Compound & Symmetry & Case & Functional & Remark & Result \\
\hline
metathesis reaction Hf(CH₃)₂Cl₂ + Al(CH₃)₃ → Hf(CH₃)₃Cl + Al(CH₃)₂Cl in the gas phase & - & - & collision-limit rate theory on ωB97M-V//ωB97X-D3(BJ) & not checked against measurements; no saddle was found, and the real rate may be far lower; a second search found a slower path, over a saddle & base-10 logarithm of an upper bound on the probability of reaction per collision (100 °C, high-pressure limit) -3.9; base-10 logarithm of an upper bound on the probability of reaction per collision (200 °C, high-pressure limit) -2.9; base-10 logarithm of an upper bound on the probability of reaction per collision (300 °C, high-pressure limit) -2.2; base-10 logarithm of an upper bound on the probability of reaction per collision (400 °C, high-pressure limit) -1.8 \\
amorphous In-Ga-Zn oxide (In:Ga:Zn = 1:2:1) & - & O atom (bonded to 2 Ga and 1 Zn; 2.80 Å from the defect) at an O vacancy holding two H (charge +2; as one H on metal and a hydroxyl; the missing O was bonded to 2 In, 1 Ga and 1 Zn; nearest metals Zn at 2.0 Å, In at 2.2 Å, In at 2.3 Å, Ga at 2.5 Å and In at 3.4 Å) & r2SCAN & such values missed their lab check; a learned potential made the glass & C_Q (e²qQ/h) of ¹⁷O 6.45 MHz; EFG asymmetry parameter η 0.39 \\
NbN & P-6m2 & Ir migration by the vacancy mechanism, on N's site, paired with a vacancy of N & r2SCAN & - & QTAIM charge of Ir in the ground-state configuration -1.61 e; local magnetic moment on Ir in the most stable configuration 0 μ_B; defect-induced volume change upon relaxation, lowest-energy state 17.2 Å3; d_min(Ir-N) in the lowest-energy configuration 2.27 angstrom; d_min(Ir-Nb) in the lowest-energy configuration 2.30 angstrom \\
amorphous In-Ga oxide (In:Ga = 2:1) & - & In atom (bonded to 6 O; 3.51 Å from the defect) at an O vacancy holding one H (charge -1; as H on metal; the missing O was bonded to 2 In and 1 Ga; nearest metals Ga at 1.9 Å, In at 2.1 Å, In at 2.3 Å, In at 3.2 Å and Ga at 3.3 Å) & r2SCAN & such values missed their lab check, which had only other elements; a learned potential made the glass; metals trap two of the electrons, and in HSE06 such forms are almost never as stable as charge +1 & ¹¹⁵In nuclear quadrupole coupling constant (C_Q) 261 MHz; EFG asymmetry parameter η 0.33 \\
cubic Y₂O₃ & - & oxygen self-interstitial, net spin moment: 0 μB for charge 0, 1 μB for charge -1, metastable defect configuration for charge 0 & HISS & a lower electronic state was found; one charge is never the lowest (negative U); one vibration describes it poorly; such barriers missed their lab check, and real ones can be far lower & classical electron trapping barrier from configuration-coordinate potential energy curves, defect charge 0 before capture 0.17 eV \\
near-interface Ge dangling bond with two Si and one Ge back-bonds at SiO₂ on strain-relaxed Si₀.₂₅Ge₀.₇₅(001) & - & 0.9 Å into the Si0.25Ge0.75 from interface 1, total charge -1, reaction: Ge-H + H in a bond of the channel → bare Ge + H2 & HISS & one path at one site in one model; the bonds that change differ from those named; the same calculation in HSE06 missed its lab check & energy of the initial state relative to the neutral dangling bond alone, H2 in the gas and an electron at the conduction edge of Si0.25Ge0.75 -0.26 eV; energy of the transition state relative to the neutral dangling bond alone, H2 in the gas and an electron at the conduction edge of Si0.25Ge0.75 0.32 eV; energy of the final state relative to the neutral dangling bond alone, H2 in the gas and an electron at the conduction edge of Si0.25Ge0.75 -0.60 eV \\
HfO₂ (amorphous, 6.7 surface F per nm²) & - & surface O atom (bonded to O and 3 Hf; 3.6 Å below the adsorbate-free surface's top heavy atom; one of 2 alike) beside reacted XeF2 (split into Xe (with no bond to the surface) and 2 × F (on Hf)), surface coverage 0.84 nm⁻² & r2SCAN ΔSCF on r2SCAN+rVV10 geometries & its lab check passed, but had no case like this; one small patch, and a learned potential made the glass; the surface is metastable, as it has a lower form; other products may be lower & O 1s initial-state shift vs. the substrate line 2.67 eV \\
ordered Hf₀.₅Zr₀.₅O₂ & Pc & pair made of an yttrium substitutional on hafnium and the hydrogen interstitial, polar orthorhombic phase, Hf and Zr in alternate (001) planes, charge -1, spin 1/2, about C1 symmetry, nucleus: O with 1 Hf at 2.10 Å, 2 Zr at 2.13 to 2.20 Å and 1 Y at 2.38 Å, 2.2 Å from the atom with the most spin & DD-PBE0 on HSE06 geometries & this charge is never the stable one & ¹⁷O isotropic hyperfine coupling constant -8.72 MHz; ¹⁷O anisotropic HFCC A_aniso (A∥ = A_iso + 2A_aniso) -5.62 MHz; e²qQ/h for ¹⁷O 1.72 MHz; spin density integrated over the atom's Voronoi cell 0.052 electrons \\
non-defective In-O bond near the Al₂O₃-on-In₀.₅Ga₀.₅As(001) interface (cation-terminated) & - & 0.5 Å into the amorphous Al2O3 from interface 1, the upper cation-terminated (001) face of In0.5Ga0.5As against Al2O3, total charge 0, reaction: among the atoms of In-O + HF, a step that breaks In-O and F-H and forms O-H & RPBE + transition-state theory with a kT/h prefactor & one path at one site in one model; a more direct path may be much lower; not checked against measurements & log10(k_rev/s⁻¹) with zero-point energy correction at 125 °C -0.5; log10(k_rev/s⁻¹) with zero-point energy correction at 400 °C 5.2 \\
a-InGaZnO₄ obtained at a quenching rate of 270 K ps⁻¹ & - & O atom (neighbours Ga at 1.78 Å (which has 4 O), Ga at 1.79 Å (5 O)), defect-free, quenched sample 6, rearranged to a lower-energy structure, broadened by 1 eV, energy axis aligned to the experimental ZnO peak & LAK with a full core hole on r2SCAN geometries & such values missed their lab check; a learned potential made the glass & O K-edge absorption threshold (taken at a cross-section of 0.25 Mb) 531.84 eV; centroid energy of the O K-edge absorption spectrum between 528 and 548 eV 538.42 eV; O K-edge absorption peak energy (single peak) 534.7 eV \\
fluorite CaF₂ & - & pair made of a sodium substitutional on calcium and an oxygen substitutional on fluorine, Cs geometry, charge q = +2 & PBEsol at r2SCAN's lattice & the structure may be metastable in r2SCAN; the structure changed as it relaxed & d_min(O–F) at the defect (72-atom host supercell, 1 k-point) 1.417 angstrom; average distance between the defect Na and its 4 neighbouring F atoms in a supercell of 72 lattice sites sampled at a single k-point 2.155 angstrom \\
NH₂/NH-terminated β-Si₃N₄(0001) (6.0 NH₂/nm², 6.0 NH/nm²) & - & etch step (*N)2(*NH)Si(SH) + HF(g) + H2O(g) → (*N)2(*NH)SiF + H2O(g) + H2S(g) (HF replacing SH, with H2O as the proton's relay), periodic slab with a lateral area of 1.50 nm² & rev-vdW-DF2//r2SCAN+rVV10 & r2SCAN+rVV10 missed its lab check on barriers; a barrierless path may exist; a higher saddle may lie on the way & ΔE‡ relative to the adsorbed reactants 1.87 eV \\
the reaction CH3OH* → CH2OH* + H* on Mo(321) precovered with 6.3 Br per nm² & - & 1.11 nm² cell & r2SCAN+rVV10//rev-vdW-DF2 & the same calculation in rev-vdW-DF2 missed its lab check on clean surfaces' barriers; the layer rearranges into a higher form than its reference, and a lower one may exist & ETS − EIS, with the adsorbed reactant as initial state 1.15 eV; transition-state energy relative to the separately adsorbed products 1.13 eV; change in transition-state energy from the clean surface, with both energies relative to the gas 0.70 eV \\
SiO₂ (amorphous, 4.1 surface F per nm²) & - & C atom (bonded to 3 H and N; one of 2 alike) of intact adsorbed HNMe2, surface coverage 0.69 nm⁻² & PBEsol ΔSCF on r2SCAN+rVV10 geometries & not checked against measurements; one small patch, and a learned potential made the glass; the surface is metastable, as it has a lower form & C 1s binding-energy shift relative to gas-phase HNMe2 (C bonded to 3 H and N) 0.87 eV \\
I-adsorbed Si(111) (θ = 1.3 I/nm², clean starting surface: 2×2 with adatoms and rest atoms) & - & lateral cell area of 1.53 nm² & HSE06//r2SCAN+rVV10 & a rebuilt layer, which a real surface needn't reach; r2SCAN+rVV10 missed its lab check on level shifts & valence band edge of the top half of the slab, referenced to the vacuum level -4.96 eV; E_CBM − E_vac for the slab's top half -4.42 eV \\
gaseous Zr(MeCp)2Me & - & name: methylbis(methylcyclopentadienyl)zirconium & binary-encounter-Bethe (BEB) theory on G0W0 levels//ωB97X-D3(BJ) & not checked against measurements & electron-impact TICS at 8 eV 0.649 Å²; electron-impact TICS at 10 eV 2.36 Å²; electron-impact TICS at 12 eV 4.57 Å²; electron-impact TICS at 15 eV 9.23 Å²; electron-impact TICS at 20 eV 17.8 Å²; electron-impact TICS at 30 eV 29.7 Å² \\
otherwise H-covered Ge(001)-2×1 & - & reaction SiH2Br2(g) → SiH2Br* + Br* (dissociative adsorption) at the two atoms of one dimer (bare Ge and bare Ge), 2.56 nm² cell & r2SCAN+rVV10 & - & TS distance between the Si and Ge atoms that become bonded 2.83 angstrom; TS distance between the Br and Ge atoms that become bonded 2.62 angstrom; TS bond length of the Si–Br bond that is cleaved 2.36 angstrom; lower bound on the imaginary vibrational wavenumber of the transition state 46 cm⁻¹ \\
Ca and Sn co-doped wurtzite AlN (12.5% and 12.5% of cation sites, respectively) & - & zero pressure, single Al₃₆Ca₆Sn₆N₄₈ SQS realization, uniform (no nucleation or domain walls) switching through the layered hexagonal structure & r2SCAN & the same calculation in r2SCAN+rVV10 missed its lab check; real films switch at far lower fields & intrinsic coercive field for forward switching, from the steepest slope of the energy path 30.0 MV/cm; ideal coercive field from the steepest point of the switching energy profile, backward 27.3 MV/cm \\
hexagonal La₂O₃ & P-3m1 & pair made of a silicon substitutional on lanthanum and an oxygen vacancy, charge +3, at a 4-fold site of O, 6-fold site of O and a 4-fold site of O, C1 symmetry, local vibrational mode: the highest of 4 & r2SCAN & its lab check passed, but had no case like this & ²⁸Si→³⁰Si isotope shift of the harmonic frequency for the defect's Si atom -13.3 cm⁻¹ \\
clean (111) surface of Cu₂O & - & Cl atom (in ClH2Si; bonded to Si, and to Cu of the surface) of reacted SiH2Cl2 (split into ClH2Si (on Cu and O) and Cl (on Cu)), surface coverage 0.81 nm⁻² & PBEsol ΔSCF on r2SCAN+rVV10 geometries & not checked against measurements; another termination may be more stable; the surface is metastable, as it has a lower form; includes a rearrangement of the slab; other products may be lower & EB(Cl 2p3/2) − EB(Cl 2p3/2, Cl bonded to Si in SiH₂Cl₂ gas) -1.15 eV \\
4H-SiC & P63mc & Ba on C's site, 4H polytype, hexagonal (h) C site, charge +2, 2 unpaired electrons & HSE06 & from a small supercell, whose images affect the defect strongly & d_Ba–Si (4 nearest Si) 2.72 angstrom; Ba–Si stretching force constant for the 4 nearest Si neighbors 7.7 eV/Å² \\
wurtzite ZnO & P6₃mc & pair made of a copper substitutional on zinc and a sodium substitutional on zinc, charge state -1, total spin 1/2, point group approx. Cs & HSE06 & - & N↑ − N↓ summed over all Cu atoms 0.78 electrons; N↑ − N↓ summed over all Na atoms 0.00 electrons; N↑ − N↓ summed over all O atoms 0.21 electrons; N↑ − N↓ summed over all Zn atoms 0.01 electrons \\
bare Ir(111) & - & surface Ir atom (bonded to 9 Ir, and to N of the adsorbate; 0.2 Å above the adsorbate-free surface's top heavy atom; one of 2 alike) beside intact adsorbed Hf(NEtMe)4, coverage 0.63 per nm² & r2SCAN+rVV10 & - & shortest Ir–Ir bond length 2.73 angstrom; maximum Ir–Ir bond length 2.81 angstrom; Ir–N bond length to the adsorbate 2.15 angstrom \\
aqueous half-reaction [TeOF2(OH)3]⁻ + 2 H⁺ + 2 e⁻ ⇌ [TeF2(OH)3]⁻ + H2O & - & - & DLPNO-CCSD(T)/CBS//B3LYP-D4 plus ωB97M-V/SMD solvation with no outer waters & the same calculation in ωB97M-V/SMD missed its lab check; the method's mean absolute error on like measurements is 0.29 V & standard potential E° vs. SHE 0.98 V \\
amorphous In-Ga oxide (In:Ga = 1:5) & - & In atom (bonded to 6 O at 2.08 to 2.65 Å), defect-free, quenched sample 3 & HSE06 on r2SCAN geometries & such values missed their lab check, which had only other elements; a learned potential made the glass & ¹¹⁵In nuclear quadrupole coupling constant (C_Q) -259 MHz \\
rutile-structured GeO₂ (110) surface without adsorbates & - & etch step COF2(g) → COF (on 1 O) + F (on 1 Ge) (COF2 breaking its C-F bond), periodic slab with a lateral area of 1.07 nm² & rev-vdW-DF2//r2SCAN+rVV10 & not checked against measurements; sensitive to the slab's thickness & ΔE_ads prior to reaction (< 0 when bound) -0.62 eV; product energy minus the sum of the isolated reactant energies -1.34 eV \\
corundum (Al₂O₃) & - & tungsten interstitial, spin magnetic moments of 1 and 0 μB in charge states -1 and -2, respectively & DD-r2SCAN & one charge is never the lowest (negative U); such values missed their lab check & free-to-bound emission linewidth at 0 K (electron capture in charge state -1) 0.69 eV; full width at half maximum of the emission band at 0 K for hole capture at charge -2 0.70 eV \\
bare tetragonal SrTiO3(001), SrO-ended & - & ordered monolayer of the carboxylic acid C13H26O2 (R-COOH → RCOO* + H*, R = dodecyl, H* on a surface anion), molecular coverage 4.95 nm⁻², 3 per periodic cell & r2SCAN+rVV10 on rev-vdW-DF2 geometries & this kind of calculation missed its lab check; such changes were mostly too negative; includes a rearrangement of the surface & ΔΦ (vacuum level shift, no band bending) 2.17 eV \\
monoclinic ZrO₂ & - & pair made of a chlorine substitutional on oxygen and the hydrogen interstitial, charge -1, spin 1/2, on the O site with 3 Zr at a mean 2.09 Å, about C1 symmetry, nucleus: Zr with 6 O at 2.12 to 2.30 Å and 1 Cl at 2.47 Å, with the most spin & DD-PBE0 on HSE06 geometries & not checked against measurements & ⁹¹Zr quadrupole coupling constant CQ -27.0 MHz \\
zinc-blende AlN co-doped with 2.08% Si on the cation sublattice and 2.08% C on the anion sublattice & - & zero external stress, random alloy modelled by one Al₄₇SiCN₄₇ SQS & r2SCAN+rVV10 & - & effective coordination number around C 3.8; mean bond length around C 1.879 angstrom \\
reaction Ru(dmbd)(CO)3* → Ru(dmbd)(CO)2* + CO* on Ru(0001) precovered with 3.8 NH per nm² & - & 1.59 nm² cell, dmbd: 2,3-dimethylbutadiene & harmonic transition-state theory on optB88-vdW//rev-vdW-DF2 & the same calculation in rev-vdW-DF2 missed its lab check on clean surfaces' barriers; a ligand is bound by another atom than usual; may be too fast, as any rise to the separated fragments isn't counted & log10 of the rate constant of the forward reaction in s⁻¹ at 200 °C 10.8; log10 of the rate constant of the forward reaction in s⁻¹ at 300 °C 11.2; log10 of the rate constant of the forward reaction in s⁻¹ at 400 °C 11.5 \\
amorphous SiOₓ with x = 1.5 (modelled as Si44O66) & - & one NH3 molecule, at one cell's bottleneck, in a ring of 9 Si and 6 O atoms, centred 1.85 Å from the nearest atom of the undisturbed glass, closest contact H to O 1.90 Å, at the transition state & r2SCAN+rVV10 & the glass is a bond-switching model; for the intact gas, which may also react with the glass & net charge of the molecule from Bader analysis 0.01 e; bond length (maximum over the molecule's bonds) 1.019 angstrom; largest single-atom displacement of the glass network 0.88 angstrom; strain energy stored in the glass 0.97 eV \\